DFT results

Q: What does DFT (r2SCAN) give for Na_i in ZB GaAs?
A: The Na–Ga nearest-neighbour bond length for charge +1 is 2.61 Å.

Q: What does hybrid DFT (HSE06) give for Na_i in 3C-GaP?
A: The Na–Ga nearest-neighbour bond length for charge +1 is 2.53 Å.